DFT results

PET-OMat-S (machine-learned potential) run on trigonal Ti2W4CN5 (P3m1, trigonal) finished: elastic constant C44 = 122.9 GPa, Poisson's ratio (Hill average) = 0.275, longitudinal speed of sound in a polycrystal = 6.625 km/s, transverse speed of sound in a polycrystal = 3.690 km/s, elastic Debye temperature = 563.0 K
PET-OMAD-S (machine-learned potential) run on RbTlSe (R3m) finished: elastic constant C44 = 11.81 GPa, Poisson's ratio (Hill average) = 0.316, longitudinal speed of sound in a polycrystal = 2.123 km/s, transverse speed of sound in a polycrystal = 1.101 km/s, elastic Debye temperature = 111.0 K
PET-MAD-S 1.6 (machine-learned potential) run on GaAl2PAs2 (I-4m2) finished: elastic constant C44 = 54.69 GPa, Poisson's ratio (Hill average) = 0.248, Vickers hardness (empirical estimate) = 6.362 GPa, longitudinal speed of sound in a polycrystal = 5.742 km/s, transverse speed of sound in a polycrystal = 3.323 km/s, elastic Debye temperature = 391.4 K
PET-MAD-S 1.6 (machine-learned potential) run on hexagonal Ta2VN3 (P63/mmc, hexagonal) finished: elastic constant C44 = 281.2 GPa, Poisson's ratio (Hill average) = 0.205, longitudinal speed of sound in a polycrystal = 6.899 km/s, transverse speed of sound in a polycrystal = 4.201 km/s, elastic Debye temperature = 639.5 K
PET-OMat-S (machine-learned potential) run on YRuSi (P4/nmm) finished: elastic constant C44 = 38.90 GPa, Poisson's ratio (Hill average) = 0.268, longitudinal speed of sound in a polycrystal = 5.220 km/s, transverse speed of sound in a polycrystal = 2.941 km/s, elastic Debye temperature = 362.8 K
MACE-MPA-0 (machine-learned potential) run on tetragonal Sc2ZnGeN4 (I-4, tetragonal) finished: elastic constant C44 = 65.20 GPa, Poisson's ratio (Hill average) = 0.348, longitudinal speed of sound in a polycrystal = 6.400 km/s, transverse speed of sound in a polycrystal = 3.090 km/s, elastic Debye temperature = 438.0 K
PET-OMat-S (machine-learned potential) run on TaTi3C2N2 (P-6m2) finished: elastic constant C44 = 75.06 GPa, Poisson's ratio (Hill average) = 0.289, longitudinal speed of sound in a polycrystal = 7.269 km/s, transverse speed of sound in a polycrystal = 3.959 km/s, elastic Debye temperature = 606.0 K
PET-OMat-S (machine-learned potential) run on YPt2Pd (P4/mmm) finished: elastic constant C44 = 79.11 GPa, Poisson's ratio (Hill average) = 0.317, longitudinal speed of sound in a polycrystal = 4.125 km/s, transverse speed of sound in a polycrystal = 2.135 km/s, elastic Debye temperature = 274.2 K